Simulation summary

r2SCAN+rVV10 predicts that HfAs2S2 (R-3m) (temperature: 300) has a 4-phonon to total scattering rate ratio for heat-carrying modes (phonon BTE, r2SCAN, 300 K) of 16.0 % and a cutoff MFP giving half of the total lattice thermal conductivity at room temperature by the BTE with the r2SCAN meta-GGA of 95.4 nm. DFT (r2SCAN) predicts that O6 Os2 Sr1 (#162) (temperature: 300, grain: 50) has a 4-phonon to total scattering rate ratio for heat-carrying modes (phonon BTE, r2SCAN, 300 K) of 5.9 %, a cutoff MFP giving half of the total lattice thermal conductivity at room temperature by the BTE with the r2SCAN meta-GGA of 27.6 nm and a r2SCAN lattice thermal conductivity for 50 nm grains normalized to the bulk value at room temperature of 60 %. DFT (r2SCAN) predicts that LiLu2AgMg8S12 (C2) (temperature: 300) has a 4-phonon to total scattering rate ratio for heat-carrying modes (phonon BTE, r2SCAN, 300 K) of 16.0 % and a cutoff MFP giving half of the total lattice thermal conductivity at room temperature by the BTE with the r2SCAN meta-GGA of 15.6 nm. DFT (r2SCAN) gives Bi1 Ni1 O21 Pb6 Si6 Tl1 (#161) (temperature: 300) a 4-phonon to total scattering rate ratio for heat-carrying modes (phonon BTE, r2SCAN, 300 K) of 14.4 % and a cutoff MFP giving half of the total lattice thermal conductivity at room temperature by the BTE with the r2SCAN meta-GGA of 13.4 nm. DFT (r2SCAN) predicts that Ga1 Lu3 O9 Si1 Sr1 (#14) (temperature: 300) has a 4-phonon to total scattering rate ratio for heat-carrying modes (phonon BTE, r2SCAN, 300 K) of 16.0 % and a cutoff MFP giving half of the total lattice thermal conductivity at room temperature by the BTE with the r2SCAN meta-GGA of 32.9 nm. DFT (r2SCAN) predicts that Zn3CoS4 (P-43m) (temperature: 300) has a 4-phonon to total scattering rate ratio for heat-carrying modes (phonon BTE, r2SCAN, 300 K) of 22.1 % and a cutoff MFP giving half of the total lattice thermal conductivity at room temperature by the BTE with the r2SCAN meta-GGA of 432.8 nm. DFT (r2SCAN) gives SrTeO3 (strontium tellurite) (#60) (temperature: 300) a 4-phonon to total scattering rate ratio for heat-carrying modes (phonon BTE, r2SCAN, 300 K) of 32.0 % and a cutoff MFP giving half of the total lattice thermal conductivity at room temperature by the BTE with the r2SCAN meta-GGA of 3.7 nm. DFT (r2SCAN) gives Ba9 Mn7 O21 (#167) (temperature: 300) a 4-phonon to total scattering rate ratio for heat-carrying modes (phonon BTE, r2SCAN, 300 K) of 5.6 % and a cutoff MFP giving half of the total lattice thermal conductivity at room temperature by the BTE with the r2SCAN meta-GGA of 41.4 nm. DFT (r2SCAN) predicts that Fe2 O5 Sr2 (#55) (temperature: 300) has a 4-phonon to total scattering rate ratio for heat-carrying modes (phonon BTE, r2SCAN, 300 K) of 6.5 % and a cutoff MFP giving half of the total lattice thermal conductivity at room temperature by the BTE with the r2SCAN meta-GGA of 15.6 nm. DFT (r2SCAN) predicts that Sr3Eu3Mg2Si4O16 (P2/c) (temperature: 300) has a 4-phonon to total scattering rate ratio for heat-carrying modes (phonon BTE, r2SCAN, 300 K) of 16.7 % and a cutoff MFP giving half of the total lattice thermal conductivity at room temperature by the BTE with the r2SCAN meta-GGA of 2.1 nm. r2SCAN+rVV10 predicts that Be13 Cd4 Te20 Zn3 (#115) (temperature: 300) has a 4-phonon to total scattering rate ratio for heat-carrying modes (phonon BTE, r2SCAN, 300 K) of 12.8 % and a cutoff MFP giving half of the total lattice thermal conductivity at room temperature by the BTE with the r2SCAN meta-GGA of 46.6 nm. DFT (r2SCAN) predicts that Be1 Ga4 Mg1 Mn2 Mo3 O16 (#156) (temperature: 300) has a 4-phonon to total scattering rate ratio for heat-carrying modes (phonon BTE, r2SCAN, 300 K) of 3.8 % and a cutoff MFP giving half of the total lattice thermal conductivity at room temperature by the BTE with the r2SCAN meta-GGA of 107.6 nm. DFT (r2SCAN) predicts that VO (vanadium monoxide) (#59) (temperature: 300, grain: 20) has a 4-phonon to total scattering rate ratio for heat-carrying modes (phonon BTE, r2SCAN, 300 K) of 5.9 % and a cutoff MFP giving half of the total lattice thermal conductivity at room temperature by the BTE with the r2SCAN meta-GGA of 53.9 nm. DFT (r2SCAN) gives HgZn2Sb3 (P21/c) (temperature: 300) a 4-phonon to total scattering rate ratio for heat-carrying modes (phonon BTE, r2SCAN, 300 K) of 21.8 % and a cutoff MFP giving half of the total lattice thermal conductivity at room temperature by the BTE with the r2SCAN meta-GGA of 81.7 nm. DFT (r2SCAN) predicts that K1 Na8 O3 S9 V3 (#9) (temperature: 300) has a 4-phonon to total scattering rate ratio for heat-carrying modes (phonon BTE, r2SCAN, 300 K) of 17.7 % and a cutoff MFP giving half of the total lattice thermal conductivity at room temperature by the BTE with the r2SCAN meta-GGA of 21.1 nm. DFT (r2SCAN) gives N2 W1 Zn1 (#156) (temperature: 300) a 4-phonon to total scattering rate ratio for heat-carrying modes (phonon BTE, r2SCAN, 300 K) of 8.7 % and a cutoff MFP giving half of the total lattice thermal conductivity at room temperature by the BTE with the r2SCAN meta-GGA of 40.1 nm. r2SCAN+rVV10 gives 2H-WS2 (P63/mmc) (temperature: 300) a 4-phonon to total scattering rate ratio for heat-carrying modes (phonon BTE, r2SCAN, 300 K) of 4.5 % and a cutoff MFP giving half of the total lattice thermal conductivity at room temperature by the BTE with the r2SCAN meta-GGA of 372.1 nm. DFT (r2SCAN) predicts that Cu2NiV2O8 (P21/c) (temperature: 300) has a 4-phonon to total scattering rate ratio for heat-carrying modes (phonon BTE, r2SCAN, 300 K) of 5.8 % and a cutoff MFP giving half of the total lattice thermal conductivity at room temperature by the BTE with the r2SCAN meta-GGA of 45.7 nm. r2SCAN+rVV10 predicts that As4 Br1 Ca2 Pr3 (#166) (temperature: 300) has a 4-phonon to total scattering rate ratio for heat-carrying modes (phonon BTE, r2SCAN, 300 K) of 17.2 % and a cutoff MFP giving half of the total lattice thermal conductivity at room temperature by the BTE with the r2SCAN meta-GGA of 15.8 nm. r2SCAN+rVV10 predicts that delafossite cuprous ferrite (#166) (temperature: 300) has a 4-phonon to total scattering rate ratio for heat-carrying modes (phonon BTE, r2SCAN, 300 K) of 13.3 % and a cutoff MFP giving half of the total lattice thermal conductivity at room temperature by the BTE with the r2SCAN meta-GGA of 77.5 nm. r2SCAN+rVV10 gives wurtzite InN (P63mc) (temperature: 300, grain: 20) a 4-phonon to total scattering rate ratio for heat-carrying modes (phonon BTE, r2SCAN, 300 K) of 10.0 % and a cutoff MFP giving half of the total lattice thermal conductivity at room temperature by the BTE with the r2SCAN meta-GGA of 273.3 nm. DFT (r2SCAN) gives B2 O6 V1 Zr1 (#148) (temperature: 300) a 4-phonon to total scattering rate ratio for heat-carrying modes (phonon BTE, r2SCAN, 300 K) of 3.5 % and a cutoff MFP giving half of the total lattice thermal conductivity at room temperature by the BTE with the r2SCAN meta-GGA of 42.5 nm. DFT (r2SCAN) gives rutile manganese(II) fluoride (#136) (temperature: 300) a 4-phonon to total scattering rate ratio for heat-carrying modes (phonon BTE, r2SCAN, 300 K) of 16.0 % and a cutoff MFP giving half of the total lattice thermal conductivity at room temperature by the BTE with the r2SCAN meta-GGA of 10.4 nm. DFT (r2SCAN) gives cubic gadolinium oxide a 4-phonon to total scattering rate ratio for heat-carrying modes (phonon BTE, r2SCAN, 300 K) of 3.0 %.